First-principles data

Compound; Symmetry; System; Method; Remark; net magnetization [μ_B/atom]
AlMnNaF₆; #150; -; r²SCAN; -; 0.6
Mn₂Ba₂Sb₂O; #194; -; GGA-PBEsol; not the ground state; 1.4
NiPdPt₂Fe₂; #8; +3.6% strain applied along the [100] axis; GGA-PBE; -; 1.3
CuPt₂Co; #160; -; GGA-PBEsol; -; 0.6
Ni₂PdNaSb₂; #65; -; GGA-PBE; -; 0.0
CuAu-I-type MnPt; -; -; GGA-PBEsol; not the ground state; 2.1
NiPS₃ (nickel phosphorus trisulfide); #12; -; DFT-LDA; -; 0.0
NiZnCsF₆; #74; -; PBE+U; -; 0.0
Sr2IrNiO6; I4/m; at 4 GPa; GGA-PBE; -; 0.5
FeSc₂NaO₆; #148; -; PBE0; -; 0.3
CuNi₂; #139; +2% (001) biaxial strain; GGA-PBEsol; -; 0.3
MnAu; #221; -; BLYP; not the ground state; 2.1